{"compound": "Zr₂FeGaC", "space_group": "P4/mmm", "method": "DFT-PBEsol", "remark": "not the ground state", "formation energy per atom [eV atom⁻¹]": -0.50}
{"compound": "LiAgSiSSe₂", "space_group": "P2₁", "method": "SOGGA11-X", "theoretical lowest direct band-gap energy E_dir [eV]": 4.960, "median energy of optical excitations [eV]": 8.915}
{"compound": "GeSiC", "space_group": "I-4m2", "system": "+1.5% biaxial strain in the (001) plane", "method": "DFT-HSE06", "remark": "doubtful", "theoretical bandgap [eV]": 0.33}
{"compound": "Hf₆P₃Se₄S₂", "space_group": "C2/m", "method": "PET-OMat-S (machine-learned potential)", "remark": "doubtful: it includes the strain energy of another functional's geometry", "formation energy per atom [eV atom⁻¹]": -1.37}
{"compound": "RhNi", "space_group": "I4₁/amd", "method": "optPBE-vdW", "average DOS within approximately ±0.2 eV of the Fermi level [states/eV per atom]": 1.765, "average Fermi velocity [10⁵ m/s]": 2.391}
{"compound": "Zr₂IrCo₃Si₄", "space_group": "P-4m2", "method": "SG4", "average DOS within approximately ±0.2 eV of the Fermi level [states/eV per atom]": 0.537}
{"compound": "Y₃Pd₂Mg₄", "space_group": "C2/m", "method": "PET-OMAD-S (machine-learned potential)", "arithmetic mean of the Voigt and Reuss shear moduli [GPa]": 19.36, "E_Hill [GPa]": 51.41, "polycrystalline Poisson's ratio ν (Hill average)": 0.328, "v_L (polycrystal) [km s⁻¹]": 4.069, "S-wave velocity of the polycrystalline material [km s⁻¹]": 2.060, "elastic-constant Debye temperature T_D [K]": 240.6}
{"compound": "PbNiBiF", "space_group": "P4/nmm", "system": "+1.5% strain applied along the [001] axis", "method": "DFT-r2SCAN", "remark": "doubtful: the k-mesh, or the interpolation on it, may be too coarse", "average DOS within approximately ±0.2 eV of the Fermi level [states/eV per atom]": 0.580}